Calculated properties

Calculations on interstitial Na in γ-Ca2SiO4 [Pnma] with r²SCAN yield a ΔV on adding one Na atom of 9.3 Å³ and a net spin moment change of the simulation cell after inserting one sodium atom of 0.00 Bohr magnetons. Calculations on interstitial Na in CaSiF6 [Fm-3m] with r²SCAN yield a ΔV on adding one Na atom of -31.6 Å³ and a net spin moment change of the simulation cell after inserting one sodium atom of 0.00 Bohr magnetons.